HfO2 (Pca21), Al on Hf's site next to interstitial H, charge -1, spin 1/2, about C1 symmetry, nucleus: Hf with 7 O at 2.05 to 2.23 Å, 3.44 Å from the atom with the most spin
functional: HSE06
remark: this charge is never the stable one; the electron may be partly the host's own
integrated spin magnetization in the atom's Voronoi volume: 0.018 electrons
Ns↑ − Ns↓ in the atom's PAW sphere: 0.001 electrons
d-orbital spin population in the atom's PAW sphere: 0.017 electrons

4H-SiC (P63mc), Mg on Si's site next to Mg on Si's site, 4H polytype, charge -1, spin 3/2, on the hexagonal site of Si and the quasi-cubic site of Si, about C1 symmetry, nucleus: C with 3 Si at 1.85 to 1.87 Å and 1 Mg at 2.17 Å, 3.52 Å from the atom with the most spin
functional: r2SCAN on HSE06 geometries
integrated spin magnetization in the atom's Voronoi volume: 0.501 electrons